DFT results

| Formula | Case | Functional | Remark | Result |
|---|---|---|---|---|
| bare ruthenium(0001) | bis(cyclopentadienyl)cobalt adsorbed on a full inhibitor layer of acetic acid (bound by AcOH → C2H3O2* + ½ H2; 7.6 per nm²), 1.57 nm² periodic slab, gas held at 10 Pa | transition-state theory on r2SCAN+rVV10 | not checked against measurements; with estimated vibrations | log10(θ) at adsorption-desorption equilibrium for the intact molecule, 250 °C, reactions ignored -9.8 |
| clean (100)-oriented TiN surface | Mo(CO)6 adsorbed on a full inhibitor layer of hexafluoroacetylacetone (enol) (bound by Hhfac → C5HO2F6* + ½ H2; 2.8 per nm²), 1.78 nm² periodic slab, gas held at 10 Pa | transition-state theory on rev-vdW-DF2//r2SCAN+rVV10 | not checked against measurements; its electronic state is in doubt; with estimated vibrations | log10(θ) at adsorption-desorption equilibrium for the intact molecule, 250 °C, reactions ignored -10.2 |
| hydroxyl-covered (-111) face of monoclinic-phase HfO2 with 2.3 singly coordinated and 2.3 bridging OH species per nm² | MoO2Cl2 adsorbed on a full inhibitor layer of (dimethylamino)trimethylsilane (bound by SiMe3(NMe2) + H* → SiC3H9* + C2H7N; 3.1 per nm²), 1.31 nm² periodic slab, gas held at 10 Pa | transition-state theory on HSE06-D3(BJ)//r2SCAN+rVV10 | not checked against measurements; with estimated vibrations | log10(θ) at adsorption-desorption equilibrium for the intact molecule, 400 °C, reactions ignored -9.5 |
| amorphous SiO2 with 4.1 OH per nm², carrying the product of O-H* + Mo(MeCp)(CO)2(NO) → O-Mo(CO)2(NO)* + MeCpH | H2 adsorbed, 1.45 nm² periodic slab, gas held at 10 Pa | transition-state theory on ωB97M-V//r2SCAN+rVV10 | not checked against measurements; one patch of a glass that a learned potential made; the slab has a lower form | log10(θ) at adsorption-desorption equilibrium for the intact molecule, 250 °C, reactions ignored -7.4 |
| bare tungsten(110) | WOCl4 adsorbed on a full inhibitor layer of butanethiol (bound by BuSH → C4H9S* + ½ H2; 6.1 per nm²), less one molecule per cell,, 1.48 nm² periodic slab, gas held at 10 Pa | transition-state theory on r2SCAN+rVV10 | not checked against measurements; it binds more strongly between the inhibitors; the adsorbed precursor is ionized, so this holds only at about one per cell; the reference layer relaxed to a lower form; with estimated vibrations | log10(θ) at adsorption-desorption equilibrium for the intact molecule, 400 °C, reactions ignored -0.6 |
| amorphous Al2O3 with 7.2 OH/nm² | bis(acetylacetonato)dioxomolybdenum adsorbed on a full inhibitor layer of aniline (bound by aniline + OH* → C6H6N* + H2O; 4.5 per nm²), 1.11 nm² periodic slab, gas held at 10 Pa | transition-state theory on HSE06-D3(BJ)//r2SCAN+rVV10 | not checked against measurements; crowded by its periodic images; one patch of a glass that a learned potential made; the slab has a lower form; with estimated vibrations | log10(θ) at adsorption-desorption equilibrium for the intact molecule, 250 °C, reactions ignored -6.8 |
| bare copper(111) | bis(ethylcyclopentadienyl)ruthenium adsorbed on a full inhibitor layer of 1,3-diisopropylimidazol-2-ylidene (bound by IiPr → IiPr*; 1.3 per nm²), less one molecule per cell,, 1.48 nm² periodic slab, gas held at 10 Pa | transition-state theory on optB88-vdW//r2SCAN+rVV10 | not checked against measurements; with estimated vibrations | log10(θ) at adsorption-desorption equilibrium for the intact molecule, 250 °C, reactions ignored -2.1 |
| W native oxide, modeled as a-WO3 with 4.1 OH/nm² | H2O adsorbed on a full inhibitor layer of butylphosphonic acid (bound by BuPO3H2 + OH* → PC4H10O3* + H2O; 1.4 per nm²), 1.46 nm² periodic slab, gas held at 10 Pa | transition-state theory on rev-vdW-DF2//r2SCAN+rVV10 | r2SCAN+rVV10 missed its lab check on layers' densities and losses; one patch of a glass that a learned potential made | log10(θ) at adsorption-desorption equilibrium for the intact molecule, 250 °C, reactions ignored -6.9 |
| amorphous MoO3 with 4.1 OH per nm² (a model of molybdenum's native oxide) | Mo(C6H6)2 adsorbed, 1.46 nm² cell, gas at 10 Pa | transition-state theory on rev-vdW-DF2//r2SCAN+rVV10 | not checked against measurements; a structure isn't fully relaxed; one patch of a glass that a learned potential made | log10(θ) at adsorption-desorption equilibrium for the intact molecule, 250 °C, reactions ignored 0.0 |
| bare TaN(100), cubic phase, distorted | MoOF4 adsorbed, 1.54 nm² periodic slab, gas held at 10 Pa | transition-state theory on optB88-vdW//r2SCAN+rVV10 | not checked against measurements; a structure isn't fully relaxed; its electronic state is in doubt; the ideal slab's distortion is peculiar to this cell | log10(θ) at adsorption-desorption equilibrium for the intact molecule, 250 °C, reactions ignored 0.0 |
| a-Ta2O5/O-MoO2(acac)* with 4.7 OH nm⁻², formed via O-H* + MoO2(acac)2 → O-MoO2(acac)* + Hacac | H2 adsorbed, 1.27 nm² periodic slab, gas held at 10 Pa | transition-state theory on rev-vdW-DF2//r2SCAN+rVV10 | not checked against measurements; one patch of a glass that a learned potential made; the precursor's own reaction is doubtful; the reference surface relaxed to a lower form; the slab has a lower form | log10(θ) at adsorption-desorption equilibrium for the intact molecule, 250 °C, reactions ignored -7.9 |
| amorphous Si3N4 with 4.3 NH2 and 4.3 NH per nm² | H2O adsorbed on a full inhibitor layer of butanoic acid (bound by nPrCOOH + NH2* → C4H7O2* + NH3; 4.3 per nm²), 1.16 nm² cell, gas at 10 Pa | transition-state theory on HSE06-D3(BJ)//r2SCAN+rVV10 | r2SCAN+rVV10 missed its lab check on layers' densities and losses; one patch of a glass that a learned potential made; the slab has a lower form | log10(θ) at adsorption-desorption equilibrium for the intact molecule, 250 °C, reactions ignored -6.0 |
| disordered RuO2 layer on Ru(0001), with 3.8 OH per nm² (a model of ruthenium's native oxide) | MoCl5 adsorbed on a full inhibitor layer of butanethiol (bound by BuSH + OH* → C4H9S* + H2O; 3.8 per nm²), 1.57 nm² cell, gas at 10 Pa | transition-state theory on optB88-vdW//r2SCAN+rVV10 | not checked against measurements; its electronic state is in doubt; one patch of a glass that a learned potential made; the adsorbed precursor is ionized, so this holds only at about one per cell; with estimated vibrations | log10(θ) at adsorption-desorption equilibrium for the intact molecule, 400 °C, reactions ignored -3.5 |
| bare Co(0001) | MoCl5 adsorbed on a full inhibitor layer of trimethoxy(propyl)silane (bound by Si(nPr)(OMe)3 → SiC6H15O3* + ½ H2; 1.4 per nm²), less one molecule per cell,, 1.47 nm² cell, gas at 10 Pa | transition-state theory on r2SCAN+rVV10 | not checked against measurements; with estimated vibrations | log10(θ) at adsorption-desorption equilibrium for the intact molecule, 400 °C, reactions ignored 0.0 |
| hydroxylated hexagonal La2O3(0001), with 10.0 OH per nm² | MoCl5 adsorbed on a full inhibitor layer of butanethiol (bound by BuSH + OH* → C4H9S* + H2O; 5.8 per nm²), less one molecule per cell,, 1.20 nm² cell, gas at 10 Pa | transition-state theory on rev-vdW-DF2//r2SCAN+rVV10 | not checked against measurements; the slab has a lower form; the surface has many forms, and lower ones may exist; with estimated vibrations | log10(θ) at adsorption-desorption equilibrium for the intact molecule, 400 °C, reactions ignored -7.9 |
| bare Mo(110) | MoCl5 adsorbed on a full inhibitor layer of hexanethiol (bound by HexSH → C6H13S* + ½ H2; 5.9 per nm²), less one molecule per cell,, 1.54 nm² cell, gas at 10 Pa | transition-state theory on rev-vdW-DF2//r2SCAN+rVV10 | not checked against measurements; it binds more strongly between the inhibitors; the adsorbed precursor is ionized, so this holds only at about one per cell; the reference layer relaxed to a lower form; with estimated vibrations | log10(θ) at adsorption-desorption equilibrium for the intact molecule, 400 °C, reactions ignored -3.1 |
| Cu2O(100) with 5.6 bridging OH per nm² (a model of copper's native oxide), carrying the product of O-H* + Ru(EtCp)(NC4H4) → O-Ru(EtCp)* + pyrrole | H2 adsorbed, 1.43 nm² cell, gas at 10 Pa | transition-state theory on optB88-vdW//r2SCAN+rVV10 | not checked against measurements; the precursor's own reaction is doubtful | log10(θ) at adsorption-desorption equilibrium for the intact molecule, 250 °C, reactions ignored -7.6 |